Calculated properties

When Sc5AgS8 (space group F-43m) is calculated with SevenNet-l3i5 (machine-learned potential), the lowest Γ-point phonon frequency excluding acoustic modes (imaginary reported as negative) is 75.13 cm⁻¹.